First-principles data

Hf2ZrN4 (C2/m) | LDA (remark: doubtful: it includes the strain energy of another functional's geometry) | E_form: -1.94 eV/atom
CuGeP2 (I-42d) | PBEsol | E_form: -0.06 eV/atom
K2SrSiO4 (I-42m) | SCAN | E_form: -2.58 eV/atom
HfV2WO10 (P4) | r2SCAN | E_form: -2.68 eV/atom
Al2CO (I-42d) | SevenNet-0 (machine-learned potential) | E_form: -1.30 eV/atom
BaNiSn3 (I4mm) | r2SCAN | E_form: -0.49 eV/atom
HfCuGa (P-6m2) | r²SCAN+SOC | E_form: -0.45 eV/atom
TiO (P-6m2) | PBEsol | E_form: -2.62 eV/atom [observed: TiO (α): formation enthalpy = -519 kJ/mol, or -2.69 eV/atom (298 K)]
AsSeF (P2_1/m) | HSE06+D3(BJ) | E_form: -0.94 eV/atom
Re3SnGe2 (P6/mmm) | r2SCAN | E_form: 0.39 eV/atom
Ba2SrS3 (Immm) | PBEsol | E_form: -2.15 eV/atom
Ba2LuVO6 (Fm-3m) | HSE06 | E_form: -3.05 eV/atom
LaInAl2N4 (I-4) | LDA | E_form: -1.13 eV/atom
Zr2TaAuN (P4/mmm) | PBEsol | E_form: -0.92 eV/atom
Sn2AlNbO6 (Pmm2) | r²SCAN+rVV10 | E_form: -2.32 eV/atom
ZrVSb (I4/mmm) | SOGGA11 | E_form: -0.60 eV/atom